At the transition-state theory on rev-vdW-DF2//r²SCAN+rVV10 level, the reaction EtOH → OEt* + H* (by O-H scission, opening one of the surface's Si-O bonds; EtOH = ethanol) on SiOCH, modeled as methylated amorphous SiO2 with 2.8 Si-CH3 and 1.4 OH per nm² (cell footprint 1.45 nm², gas pressure set to 10 Pa) (remark: this method missed its lab check on sticking probabilities; one patch of a glass that a learned potential made; the product can fall back, so it assumes a further step that takes 1 s; the slab may have a lower form) shows a log10 of net reaction events per site per second at 150 °C, disregarding competing reactions of -6.5, a log10 of net reaction events per site per second at 250 °C, disregarding competing reactions of -7.8, a log10 of net reaction events per site per second at 350 °C, disregarding competing reactions of -8.6 and a log10 of net reaction events per site per second at 450 °C, disregarding competing reactions of -9.2.

At the transition-state theory on rev-vdW-DF2//r²SCAN+rVV10 level, the reaction [C4H6O2]H* + RuO4 → [C4H6O2]ORuO2(OH)* at a full inhibitor layer of butanoic acid (bound by nPrCOOH + NH2* → C4H7O2* + NH3; 4.3 per nm²), less one molecule per cell, on amorphous Si3N4 with 4.3 NH2 and 4.3 NH per nm² (1.16 nm² cell, gas at 10 Pa) (remark: not checked against measurements; its edge-sharing tetrahedra may be unusually reactive; one patch of a glass that a learned potential made; the slab has a lower form; with estimated vibrations) shows a log10 of net reaction events per site per second at 150 °C, disregarding competing reactions of -6.7, a log10 of net reaction events per site per second at 250 °C, disregarding competing reactions of -5.4 and a log10 of net reaction events per site per second at 350 °C, disregarding competing reactions of -6.1.

According to transition-state theory on r²SCAN+rVV10, the reaction SiMe3Cl → SiC3H9* + Cl* (SiMe3Cl = chlorotrimethylsilane) on amorphous Al2O3 with 7.2 OH per nm² (1.11 nm² cell, gas at 10 Pa) (remark: this method missed its lab check on sticking probabilities; one patch of a glass that a learned potential made; the product can fall back, so it assumes a further step that takes 1 s; the slab has a lower form; with estimated vibrations) has a log10 of net reaction events per site per second at 150 °C, disregarding competing reactions of -4.2, a log10 of net reaction events per site per second at 250 °C, disregarding competing reactions of -6.1, a log10 of net reaction events per site per second at 350 °C, disregarding competing reactions of -7.5 and a log10 of net reaction events per site per second at 450 °C, disregarding competing reactions of -8.4.

According to transition-state theory on r²SCAN+rVV10, the reaction HfCpCl3 → Hf(C5H5)Cl2* + Cl* (HfCpCl3 = trichloro(cyclopentadienyl)hafnium) at a full inhibitor layer of aniline (bound by aniline → C6H6N* + ½ H2; 2.0 per nm²) on bare W(110) (1.48 nm² cell, gas at 10 Pa) (remark: not checked against measurements; from a constrained structure, not a true saddle; the product can fall back, so it assumes a further step that takes 1 s; with estimated vibrations) has a log10 of net reaction events per site per second at 150 °C, disregarding competing reactions of -1.5, a log10 of net reaction events per site per second at 250 °C, disregarding competing reactions of -4.1 and a log10 of net reaction events per site per second at 350 °C, disregarding competing reactions of -5.8.

According to transition-state theory on r²SCAN+rVV10, the reaction Hf(NMe2)4 → Hf(NMe2)3* + NMe2* (Hf(NMe2)4 = tetrakis(dimethylamido)hafnium) at a full inhibitor layer of butanethiol (bound by BuSH → C4H9S* + ½ H2; 5.7 per nm²) on Ru(0001) (clean surface) (cell footprint 1.57 nm², gas pressure set to 10 Pa) (remark: not checked against measurements; a surface atom is drawn up, over an unknown barrier; from a constrained structure, not a true saddle; the final products' energy is unknown; with estimated vibrations) has a log10 of net reaction events per site per second at 150 °C, disregarding competing reactions of -82.8, a log10 of net reaction events per site per second at 250 °C, disregarding competing reactions of -68.2 and a log10 of net reaction events per site per second at 350 °C, disregarding competing reactions of -58.3.